Calculations on Mg₄Te₃S (P4̄3m) with r²SCAN+rVV10 yield a G-modulus of 15 GPa and a Young's modulus (Y) of 39 GPa.

Calculations on Li₅Fe₃As₂O₁₀ (P1) with r²SCAN+U yield a wavenumber of the lowest optical phonon at the Γ point of 102 cm-1.

With DFT (r2SCAN), we obtain for the Ru₂GeP(001) surface (P2₁/m) a work function φ of 4.82 eV.

With Boltzmann equation in r²SCAN+U, we obtain for fresnoite-type Tl₂V₃O₈ a mean relative phonon linewidth at 300 K (BTE, r2SCAN+U) of 17.13 %.

Calculations on Na₂ZnSi₂O₆ (C2/c) with DFT (r2SCAN) yield a TD-DFT optical penetration depth δ_p at λ = 30.4 nm of 23.1 nm, a TD-DFT optical penetration depth δ_p at λ = 58.4 nm of 11.2 nm, a 30.4 nm reflectivity calculated with time-dependent DFT of 0.45 % and a 58.4 nm reflectivity calculated with time-dependent DFT of 5.4 %.

With a fit to the RPA's screening (on r²SCAN's bands), we obtain for S (R3̄) a range-separation parameter of 1.27 Å⁻¹.

Calculations on Ba5GeBr5 (C2/m) with r²SCAN, from the Fermi surface yield a mean free-carrier plasma frequency ω_pl of 1.93 eV.

Calculations on CuSi₂P₃ (Cc) with DFT (r2SCAN) yield an electronic dielectric permittivity ε_el (r2SCAN meta-GGA) of 12.66.

With HSE06, on the structure from r²SCAN+U, of the electrons alone, at long wavelengths, we obtain for LuVO₃ perovskite a birefringence δ of 0.055 and a refractive index of 2.169.

Calculations on Cu2Sb (P4/nmm) with r²SCAN+rVV10 yield a B_0 of 108 GPa.

With DFT (r2SCAN), we obtain for the La₂Mn₂Co₁₅(011̄2) surface (R3̄m) a surface energy of 1.84 J/m^2.

Calculations on the La₃Bi₃O₁₁(111) surface (Pn3̄) with DFT (r2SCAN) yield a surface energy of 0.41 J/m^2.